Calculated properties

compound	symmetry	theory	reflectance at 58.4 nm by TDDFT [%]	reflectance at 30.4 nm by TDDFT [%]	depth of absorption at 58.4 nm by TDDFT [nm]	depth of absorption at 30.4 nm by TDDFT [nm]
intermetallic Pr2Rh2Cu	Cmce, orthorhombic	r2SCAN meta-GGA	7.8	1.54	7.8	17.1
NaCl-type barium sulphide	-	DFT-LDA	11.6	0.42	7.3	99.1
cobalt distannide (CoSn2)	I4/mcm, tetragonal	r2SCAN meta-GGA	2	0.62	31.4	15.4
strontium manganese molybdenum oxide Sr2MnMoO6	I4/mmm, tetragonal	r2SCAN meta-GGA	6.76	1.73	8.3	11.5